Calculated properties

CoI3 (C2/m, no. 12), point defect Cl_I (site 1 of 2), 1 of 24 replaced by r²SCAN+rVV10 -> cell parameter a 6.637 Å, cell parameter along the b axis 11.40 Å, cell parameter along the c axis 6.799 Å, ⟨d⟩ from the doped site to its 2 NNs 2.310 Å, per-atom volume change ΔV/V0 -0.859 %
ordered Ba0.5Ca0.5AgAs (P-3m1, no. 164), point defect Pb_Ag, 1 of 8 replaced by r²SCAN -> substitution energy E_sub 1.50 eV
SnLiRbCl6(11-20) surface (P312, no. 149), 6.5 Å thick film by HSE12 -> electron affinity 3.85 eV
Al6NiCo3Ru2 (Pmmm, no. 47), neutral point defect C_i, vs. pure elements, 24 atoms/cell by GGA-PBEsol -> energy of formation 2.81 eV